Calculated properties

| Crystal | Case | Theory | Remark | Rotationally averaged electronic polarisability in the static limit [Å^3] |
|---|---|---|---|---|
| gaseous Cr(CO)5(CNMe) | name: pentacarbonyl(methyl isocyanide)chromium | ωB97M-V without VV10//ωB97X-D3(BJ) | not checked against measurements | 21.8 |
| gaseous LaEt2(OH) | name: diethyl(hydroxo)lanthanum | ωB97M-V without VV10//ωB97X-D3(BJ) | not checked against measurements | 15.8 |